## reaction MoH(EtCp)2* → MoH(EtCp)* + (EtCp)* on Mo(110)
rev-vdW-DF2 results
Mo-C bond length in the transition state (breaking bond): 3.02 angstrom
TS imaginary mode frequency with a frozen slab (absolute value): 34 cm^-1
Bader charge on the adsorbate in the transition state (net): -1.39 e
ZPE correction to the forward barrier: 0.03 eV

## cleavage of surface-bound SiO into oxygen and silicon adatoms on the Si-terminated (111) face of TiSi₂ in the C54 structure
harmonic transition-state theory on r2SCAN+rVV10//rev-vdW-DF2 results
remark: the same calculation in rev-vdW-DF2 missed its lab check on barriers
log10 k_f(200 °C) in s⁻¹: 8.7
log10 k_f(300 °C) in s⁻¹: 9.4
log10 k_f(400 °C) in s⁻¹: 10.0
log10 of the probability of reaction per surface impingement from the gas at 300 °C: 0.0

## tetragonal Pt₅MgP in P4/mmm, r2SCAN structure
PBEsol + Boltzmann transport with a constant relaxation time results
remark: the same calculation in r2SCAN missed its lab check on Hall coefficients for a constant mean free path
initial slope dρ_H/dB of the ordinary Hall resistivity for B ∥ a at 295 K (negative if electron-like): 5.53 ×10⁻¹⁰ m³/C
R_H (ordinary, B → 0, B ∥ c, T = 295 K, negative if electron-like): 1.92 ×10⁻¹⁰ m³/C
directional mean of the ordinary Hall coefficient for ω_cτ ≪ 1 at 295 K (R_H < 0 for electrons): 4.33 ×10⁻¹⁰ m³/C

## Ru(0001) slab with an AlCl adsorbate layer, 1.02 nm² cell
r2SCAN+rVV10//rev-vdW-DF2 results
remark: not checked against measurements
average adsorption energy per adsorbate at a coverage of 1.0 nm⁻² (negative if bound): -3.57 eV
average adsorption energy per adsorbate at a coverage of 7.9 nm⁻² (negative if bound): -3.99 eV
average adsorption energy per adsorbate at a coverage of 8.8 nm⁻² (negative if bound): -3.83 eV

## non-crystalline In-Zn oxide of metal composition In:Zn = 5:1, O atom (bonded to 1 In and 2 Zn; 3.23 Å from the defect) at an O vacancy (charge +2; the missing O was bonded to 2 In and 1 Zn; nearest metals In at 1.9 Å, Zn at 2.0 Å, In at 2.2 Å, In at 3.0 Å and In at 3.2 Å)
HSE06 on r2SCAN geometries results
remark: such values missed their lab check; a learned potential made the glass; the structure isn't a minimum in HSE06
NQCC C_Q for ¹⁷O: 5.09 MHz

## polar orthorhombic (Pca21) ZrO2 with Ba on 6.25% of the cation sites and compensating vacancies on 3.12% of the O sites, stress-free, one quasi-random Zr30Ba2O62 cell, single domain, axis 1 the long one and 3 along the polarization as counted from fluorite
r2SCAN+rVV10 results
remark: not checked against measurements
elastic modulus C11: 335 GPa
elastic modulus C22: 309 GPa
elastic modulus C33: 322 GPa
elastic modulus C23: 102 GPa
elastic modulus C13: 98 GPa
elastic modulus C12: 122 GPa

## pair of neutral Li and Sc atoms in vacuum, lowest electronic state found, relative to the separate atoms
scalar-relativistic ωB97M-V results
remark: not checked against measurements
interatomic potential energy U(r) at r = 0.3 Å: 682.3 eV
interatomic potential energy U(r) at r = 0.35 Å: 473.9 eV
interatomic potential energy U(r) at r = 0.4 Å: 338.6 eV
interatomic potential energy U(r) at r = 0.45 Å: 249.2 eV
interatomic potential energy U(r) at r = 0.5 Å: 188.8 eV
interatomic potential energy U(r) at r = 0.6 Å: 116.2 eV

## Pca2₁ HfO₂ with an uncompensated oxygen-vacancy concentration of 1.56% of the O sublattice, (111) film at +2% biaxial strain, Hf32O63 cell, uniform polarization reversal with the polar and spacer layers swapping roles
DFT-r2SCAN results
remark: not checked against measurements; another path to the same state is lower
switching barrier E_b: 51.6 meV per formula unit

## initially clean Pt(111) after adsorption of 7.5 Br atoms per nm², 0.80 nm² cell
r2SCAN+rVV10 results
remark: a rebuilt layer, which a real surface needn't reach; r2SCAN+rVV10's magnetism here may be an artefact
mean Bader charge per added bromine atom bonded to 2 Pt: -0.16 e
average Br–Pt bond length of added Br bonded to 2 Pt: 2.482 angstrom

## Σ11 (77-1)/(-5-57)[1-10] asymmetric tilt grain boundary in diamond-cubic Si
DFT-HSE06 results
remark: not checked against measurements; a lower structure may exist; may depend on the cell's size
excess energy of the grain boundary per unit area: 0.584 J/m2

## bare TiN(100), etch step *Ti + *NH2 + HCl(g) → *Ti-Cl + NH3(g) (HCl turning NH2 into NH3; once the site has reacted with 2 HCl), 1.16 nm² cell
rev-vdW-DF2//r2SCAN+rVV10 results
remark: not checked against measurements
E_rxn, isolated reactants to isolated products: -1.08 eV
E_rxn at the best site found, isolated reactants to isolated products: -1.34 eV
energy of the adsorbed products relative to the separated reactants, before desorption: -2.40 eV

## amorphous oxide with a metal composition of In:Ga:Zn = 1:3:6, O atom (bonded to 1 Ga and 3 Zn; to 1 Ga and 2 Zn without the defect; 2.55 Å from the defect) at interstitial H (charge -1; as H on metal; nearest metals Zn at 1.7 Å, Zn at 1.7 Å, Zn at 2.9 Å, Ga at 3.0 Å and Zn at 3.3 Å)
LAK on r2SCAN geometries results
remark: such values missed their lab check; a learned potential made the glass; usually not the lowest form at this charge; includes a lasting rearrangement of the glass; the sign means little, as η is near 1
NQCC C_Q for ¹⁷O: 2.43 MHz

## gas-phase dissociation SeMe(SMe) → SeMe + SMe
PBE0-D3(BJ)//ωB97X-D3(BJ) results
remark: not checked against measurements
BDE(0 K): 2.39 eV

## gas-phase dissociation Ni(OH)(Me-amd)⁺ → Ni(Me-amd) + OH⁺, Me-amd: N,N'-dimethylacetamidinato
ωB97M-V//ωB97X-D3(BJ) results
remark: not checked against measurements; a ground state's spin is unsure
dissociation energy D_0: 9.35 eV

## the gas-phase dissociative electron attachment e⁻ + ZnMe(NCO) → ZnMe + NCO⁻
CCSD(T)//ωB97X-D3(BJ) results
remark: not checked against measurements
thermodynamic threshold energy at 0 K: 1.19 eV

## gaseous TaHCl4, name: tetrachlorohydridotantalum
r2SCAN-D4//ωB97X-D3(BJ) results
remark: not checked against measurements
vertical ionization energy: 10.33 eV
adiabatic IP: 9.35 eV
VEA: 1.63 eV
AEA: 1.97 eV
anion vertical electron detachment energy (VEDE): 2.41 eV